Calculated properties

According to PBEsol on r2SCAN+rVV10 geometries, Ba-alloyed SrTiO₃ perovskite with 3 Ba on the Sr sublattice per 4 formula units (lowest arrangement found, (001) film clamped to the lattice of LaNiO3, space group P4mm, pseudocubic axes a ≤ b) (remark: this method missed its lab check; for one orientation of the dopants) has an optical dielectric constant along the a axis of 5.98, an ε_∞ (E ∥ b) of 5.98 and a high-frequency dielectric constant along c of 4.99. At the PBEsol level, anatase TiO2 with 2 In for Ti and 2 interstitial H in 8 formula units (lowest arrangement found, stress-free, space group P1, the ideal anatase cell's axes a ≤ b) (remark: the same calculation in PBEsol on the r2SCAN+rVV10 structure missed its lab check) shows an optical dielectric constant along the a axis of 5.64, an ε_∞ (E ∥ b) of 5.94 and a high-frequency dielectric constant along c of 5.29. According to PBEsol, rutile TiO2 with 1 Pb for Ti and 2 F for O in 8 formula units (lowest arrangement found, stress-free, space group Imm2, the ideal rutile cell's axes a ≤ b) (remark: the same calculation in PBEsol on the r2SCAN+rVV10 structure missed its lab check) has an optical dielectric constant along the a axis of 5.74, an ε_∞ (E ∥ b) of 5.74 and a high-frequency dielectric constant along c of 6.32. According to LDA, rock-salt MgO with 4 Sr for Mg in 16 formula units (one quasi-random cell, stress-free, space group Cm, pseudocubic axes a ≤ b ≤ c) (remark: the same calculation in PBEsol on the r2SCAN+rVV10 structure missed its lab check) has an optical dielectric constant along the a axis of 3.53, an ε_∞ (E ∥ b) of 3.53 and a high-frequency dielectric constant along c of 3.58. At the PBEsol level, TiO₂ anatase (pseudomorphic (101) layer, biaxial strain ε_∥ = -1%, C2/m, indexed on the ideal anatase cell) (remark: the same calculation in PBEsol on the r2SCAN+rVV10 structure missed its lab check) shows an optical dielectric constant along the a axis of 6.75, an ε_∞ (E ∥ b) of 6.95 and a high-frequency dielectric constant along c of 6.24. According to PBEsol, Zr-alloyed BaTiO₃ perovskite with 7 Zr on the Ti sublattice per 8 formula units (one special quasirandom structure, stress-free, space group P1, pseudo-cubic axes ordered a ≤ b ≤ c) (remark: the same calculation in PBEsol on the r2SCAN+rVV10 structure missed its lab check) has an optical dielectric constant along the a axis of 5.10, an ε_∞ (E ∥ b) of 5.10 and a high-frequency dielectric constant along c of 5.10. According to PBEsol on r2SCAN+rVV10 geometries, Zr-alloyed SrTiO₃ perovskite with 1 Zr on the Ti sublattice per 4 formula units ((001) thin film with in-plane lattice fixed to that of LaNiO₃, P4 symmetry, pseudocubic notation with a ≤ b) (remark: this method missed its lab check; for one orientation of the dopants) has an optical dielectric constant along the a axis of 5.74, an ε_∞ (E ∥ b) of 5.74 and a high-frequency dielectric constant along c of 5.27. At the PBEsol on r2SCAN+rVV10 geometries level, Ba-alloyed SrTiO₃ perovskite with 7 Ba on the Sr sublattice per 8 formula units (one quasi-random supercell, stress: none, space group: R3m, pseudocubic axes: a ≤ b ≤ c) (remark: this method missed its lab check) shows an optical dielectric constant along the a axis of 5.98, an ε_∞ (E ∥ b) of 5.98 and a high-frequency dielectric constant along c of 5.98.